Computed values

| compound | space group | case | method | remark | result |
|---|---|---|---|---|---|
| Zr₂PdZn₁₁Ba₁₂S₂₈(010) slab | Fmm2 | - | r2SCAN | - | surface energy σ 0.6 J/m^2 |
| Ta-Sn compound TaSn₂ | Fddd | (011) slab | r2SCAN | - | work function Φ 4.2 eV |
| scandium nickel germanide ScNi₄Ge | F4̄3m | - | r2SCAN | - | volumetric mass density 7.75 g/cm³; formation energy with respect to competing phases 133 meV/atom; E_coh 4.74 eV atom⁻¹; DOS(EF) 0.73 per eV per atom |
| GeSCl₂ | Pna2₁ | - | HSE06 | - | theoretical E_gap 4.8 eV |
| HfZrMnFeSi2 | Pmc21 | - | r2SCAN | the magnetic order is undecided | largest local moment 2.91 μ_B; Js 0.59 T; absolute value of the spin polarization at EF 25 %; energy change from FM to the most stable non-FM ordering 1 meV per magnetic atom |
| AlF2 | Imma | - | r2SCAN | - | net magnetization 0.0 μ_B/atom |
| Sc₂BeGeS₆ | P2₁/c | - | HSE06 | - | theoretical E_gap 2.6 eV |
| fergusonite NbLaO₄ | C2/c | - | r2SCAN | - | EST (electron) 0.69 eV; electron polaron level depth (E_CBM − ε_pol) 1.67 eV; energy level below the CBM of an electron self-trapped on Nb 1.67 eV |